- monoclinic ordered Ba0.75Sr0.25PdTe in C2: DFT (r2SCAN) (remark: doubtful) hole mass (harmonic mean over directions) 0.255 m_e
- monoclinic HfPtS4 in C2/m: r2SCAN+D3(BJ) hole mass (harmonic mean over directions) 0.714 m_e
- orthorhombic NaIn2I3 in Immm: TM hole mass (harmonic mean over directions) 0.496 m_e
- SnO in Pca21: GLLB-SC hole mass (harmonic mean over directions) 0.861 m_e
- monoclinic Cu3Sc2InO6 in C2/m: DFT (r2SCAN) (remark: doubtful) hole mass (harmonic mean over directions) 2.562 m_e
- ScSe2 in P-1: DFT (r2SCAN) hole mass (harmonic mean over directions) 0.451 m_e
- rhombohedral Tl2MnSnCl6 in R-3: DFT (r2SCAN) (remark: not the ground state) hole mass (harmonic mean over directions) 0.510 m_e, largest spin moment on one atom 4.471 μB
- monoclinic Sn2SiSe4 in Cm: AM05 hole mass (harmonic mean over directions) 0.245 m_e
- triclinic FrGaSSe in P-1: DFT (r2SCAN) hole mass (harmonic mean over directions) 1.793 m_e
- HgZnSSe in Pm: DFT (r2SCAN) hole mass (harmonic mean over directions) 0.181 m_e
- orthorhombic lithium disulfide (LiS) in Fmmm: hybrid DFT (HSE06) hole mass (harmonic mean over directions) 0.763 m_e
- rhombohedral ordered TlO3Br0.5Cl0.5 in R3m: BEEF-vdW hole mass (harmonic mean over directions) 8.948 m_e, shear modulus (Hill average) 5.98 GPa, Young's modulus (Hill average) 15.45 GPa, elastic constant C11 26.20 GPa, elastic constant C12 11.29 GPa, elastic constant C13 8.06 GPa
- hexagonal K2HfH6 in P-62m: DFT (PBEsol) hole mass (harmonic mean over directions) 2.520 m_e, shear modulus (Hill average) 25.08 GPa, Young's modulus (Hill average) 62.20 GPa, elastic constant C11 70.54 GPa, elastic constant C12 24.20 GPa, elastic constant C13 12.76 GPa
- tetragonal In2AlPSb2 in I-4m2: r2SCAN+D4 hole mass (harmonic mean over directions) 0.131 m_e
- Co3RhAs4S4 in R3: DFT (r2SCAN) hole mass (harmonic mean over directions) 0.505 m_e, median energy of the optical transitions 3.176 eV, energy of mixing from RhAsS and CoAsS in the P213 structure 10.70 meV/atom
- orthorhombic ordered Hg0.25Mg0.75Te in Pmm2: hybrid DFT (HSE06) hole mass (harmonic mean over directions) 0.538 m_e
- tetragonal Cs2AgBiI4Br2 in I4/mmm: DFT (PBEsol) hole mass (harmonic mean over directions) 0.306 m_e
- rhombohedral YBiC3N6 in R3c: DFT (PBEsol) hole mass (harmonic mean over directions) 1.860 m_e, energy of mixing from Y2C3N6 and Bi2C3N6 in the R-3c structure -2.744 meV/atom
- monoclinic Mg4Ga2BiSbN8 in Pm: DFT (r2SCAN) (remark: doubtful) hole mass (harmonic mean over directions) 1.621 m_e
- rhombohedral TlAsTe2 in R3m: BEEF-vdW hole mass (harmonic mean over directions) 0.374 m_e
- orthorhombic YAlN2 in Pna21: mBEEF hole mass (harmonic mean over directions) 1.124 m_e
- Pb2Cd2S3Te in Cm: r2SCAN+SOC (remark: doubtful) hole mass (harmonic mean over directions) 0.570 m_e
- orthorhombic ordered Rb0.5K0.5MnCl3 in Cmmm: DFT (r2SCAN) (remark: doubtful) hole mass (harmonic mean over directions) 0.651 m_e
- monoclinic HfSSe in C2/m: mTASK hole mass (harmonic mean over directions) 0.345 m_e
- Ga3AlSeTe5 in Cm: DFT (LDA) (remark: doubtful: the gap is so narrow that the bands may be inverted) hole mass (harmonic mean over directions) 0.621 m_e
- trigonal Rb2LiCoCl6 in P-3m1: r2SCAN+rVV10 (remark: doubtful) hole mass (harmonic mean over directions) 4.276 m_e
- ZrSnPtSe5S in Cm: r2SCAN+rVV10 hole mass (harmonic mean over directions) 0.463 m_e, energy of mixing from ZrSnPtS6 and ZrSnPtSe6 in the Cm structure 2.718 meV/atom
- trigonal lithium hexafluorotitanate (Li2TiF6) in P-31m: DFT (r2SCAN) (remark: doubtful) hole mass (harmonic mean over directions) 2.201 m_e
- Cs2Rb2AgAu3S2Se2 in P1: DFT (PBEsol) (remark: doubtful: it relaxed to a cell whose proportions differ from the given one's by over 8%) hole mass (harmonic mean over directions) 0.387 m_e, energy of mixing from CsRbAg2SSe and CsRbAu2SSe in the Amm2 structure -4.250 meV/atom
- tetragonal Ga2SiSe in I-42d: DFT (LDA) hole mass (harmonic mean over directions) 0.146 m_e
- Sn5S6 in C2/m: BEEF-vdW hole mass (harmonic mean over directions) 0.477 m_e
- trigonal NbCoTe2 in P3m1: TM hole mass (harmonic mean over directions) 2.401 m_e